Simulation summary

ordered Cd0.75Zn0.25Se (010) (Cm), 6.3 Å film by HSE06@PBE => electron affinity 3.73 eV
BaZrAl4Si3Ge (Pm) by MACE-MPA-0 (machine-learned potential) => energy of formation -0.21 eV per atom
ordered Hf0.5Zr0.5O2 (010) (P21/m), 3.6 Å film by PBE0@PBE => electron affinity 1.57 eV
rutile MgF2 (P42/mnm), (001) surface, 4.6 Å film by revTPSS => electron affinity 1.65 eV
ordered NbW0.5Mo0.5S4 (Pmm2) by r2SCAN+rVV10 => lattice constant a 3.259 Å, lattice constant b 12.12 Å, lattice constant c 5.646 Å
LaPt2Si2 (P4/nmm), Pd substituting for Pt (4-fold site), 25% Pd by GGA-PBEsol => density of states within about 0.4 eV of the Fermi level 0.483 states/eV per atom
HfSeTe, nanosheet, under +2.4% of biaxial strain in its plane by GGA-PBE => ionization potential 5.06 eV
ordered W0.5Mo0.5S2 (R3m), neutral F interstitial defect (F_i), 24-atom cell, from the pure elements by PET-MAD-S 1.6+D3(BJ) (machine-learned potential) => defect formation energy -0.51 eV
CdTeMoO6 (P-421m), sheet, 1 layer by HSE06@PBE => computed smallest direct gap 4.767 eV [lab value: bulk CdTeMoO6 (tetragonal, P-421m): band gap = 3.59 eV]
YAlSi (Cmcm) by AM05 => density of states within about 0.2 eV of the Fermi level 0.279 states/eV per atom
SnMgO2 (P21/m), neutral interstitial Sn (Sn_i), 32-atom cell by PBE0 => computed gap between filled and empty levels 1.262 eV
Au (Im-3m), (110) surface, 4.6 Å film by EAM (force field) => surface energy 1.24 J/m² [lab value: Au (fcc, Fm-3m): mean surface energy = 1.4 J/m² (solid surface tension)]
KMnS2 (C2/c) by HSE06 => largest spin moment on one atom 2.115 μB
AuBe5-type LuCu5, Zn on the Cu site (ZnCu) (6-fold site), 1 in 20 by r2SCAN+SOC (remark: doubtful: it includes the strain energy of another functional's geometry) => substitution energy -0.21 eV
ordered Cd0.5Hg0.5Te (11-20) (R3m), 4.7 Å film by HSE06 => computed smallest direct gap 2.246 eV
NaCl-type LuSe (110), 7.8 Å film by GGA-PBE => work function 3.08 eV